Calculated properties

Hf2H4SeS3 [Cm] by DFT-LDA (remark: doubtful: it includes the strain energy of another functional's geometry) => energy of mixing from HfH2Se2 and HfH2S2 in the C2/m structure -0.327 meV/atom